DFT results

Crystal	Case	Method	Remark	In 3d BE shift vs. mean In BE of the defect-free film [eV]
a-InGaZnO4 model prepared by cooling at 270 K/ps	In atom (neighbours O at 2.07, 2.07, 2.13, 2.36 and 2.38 Å; nearest metal Ga at 2.96 Å), defect-free, melt-quenched sample 7	r2SCAN ΔSCF	not checked against measurements; a learned potential made the glass	0.31